First-principles data

triclinic Ge3SSeSnTe2 [P1, no. 1] / vdW-DF-cx (remark: doubtful: it includes the strain energy of another functional's geometry) / ΔH_mix relative to SnGe3STe3 (Pm) and SnGe3SSe3 (Pm): -3.203 meV/atom